When the reaction Ru(acac)2(CO)2 → Ru(acac)2(CO)* + CO (Ru(acac)2(CO)2 = bis(acetylacetonato)dicarbonylruthenium) on β-Si3N4(0001) with 6.0 OH and 6.0 NH per nm² (1.50 nm² cell) is calculated with r²SCAN+rVV10 (remark: the slab has a lower form), the length of the new Ru-O bond in the product is 2.13 Å.
We ran r²SCAN+rVV10 on the reaction O-H* + RuCp2 → O-Ru(C5H5)* + CpH (first ligand exchange) on α-cristobalite SiO$_{2}$(101) with single silanols (one OH per surface Si) at 4.9 per nm² (1.63 nm² slab cell) and found that its length of the new Ru-O bond in the product is 1.96 Å.
When the reaction O-H* + Ru(EtCp)(NC4H4) → O-Ru(NC4H4)* + EtCpH (Ru(EtCp)(NC4H4) = (ethylcyclopentadienyl)(pyrrolyl)ruthenium) on amorphous HfO$_{2}$ with 6.7 OH per 100 Å² of surface (lateral cell area: 1.19 nm²) is calculated with r²SCAN+rVV10 (remark: one patch of a glass that a learned potential made), the length of the new Ru-O bond in the product is 2.14 Å.
When the reaction Ru(tmm)(CO)3 → Ru(tmm)(CO)2* + CO (Ru(tmm)(CO)3 = tricarbonyl(trimethylenemethane)ruthenium) on hydroxylated m-ZrO$_{2}$(-111) with 4.5 × 10¹⁴ bridging OH/cm² (lateral cell area: 1.33 nm²) is calculated with r²SCAN+rVV10, the length of the new Ru-O bond in the product is 2.18 Å.